DFT results

According to DFT-r2SCAN, Co2ErIn in Pmma has a density of 9.37 g/cm³, an energy above competing phases of -2 meV/atom and a states at Fermi level of 0.52 per eV per atom.
According to DFT-r2SCAN, Sc3Mg4Al in Immm has a density of 2.46 g/cm³, an energy above competing phases of 29 meV/atom, a cohesive energy of 2.95 eV/atom and a states at Fermi level of 0.67 per eV per atom.